DFT results

hexagonal La2CuAl3 in P6/mmm by DFT-r2SCAN -> bulk modulus B 62 GPa
tetragonal SmScAl in I4/mmm by DFT-r2SCAN -> bulk modulus B 53 GPa
orthorhombic Ba2BiRhO5 in Cmcm by r2SCAN+rVV10 -> bulk modulus B 97 GPa
rhombohedral Mn2FeNbO6 in R3 by r2SCAN+U+rVV10 -> bulk modulus B 175 GPa
rhombohedral Li2Hf3N4 in R-3m by DFT-PBEsol -> bulk modulus B 184 GPa
cubic NiZnAs in F-43m by DFT-r2SCAN -> bulk modulus B 116 GPa
tetragonal Cs2MgI2Cl2 in I4/mmm by DFT-r2SCAN -> bulk modulus B 16 GPa
orthorhombic SrNb2O4 in Pnma by DFT-r2SCAN -> bulk modulus B 177 GPa
α-Rh2O3 by DFT-r2SCAN -> bulk modulus B 251 GPa
Sc4Ge5Cl in Cmcm by r2SCAN+rVV10 -> bulk modulus B 87 GPa
tetragonal Ti2Co2Au2Al in I4/mmm by DFT-r2SCAN -> bulk modulus B 150 GPa
tetragonal CoAsO4 in I4_1md by r2SCAN+U -> bulk modulus B 246 GPa